DFT results

crystal & system & theory & net Bader charge on the adsorbate [e] & work function change on adsorption [eV] & highest harmonic wavenumber of the adsorbate [cm-1] \\
\hline
N2O on Ru(0001) precovered with C10H14 (p-cymene) at 0.6 per nm² & 1.59 nm² cell, cymene: p-cymene & rev-vdW-DF2 & -1.24 & 0.15 & 845 \\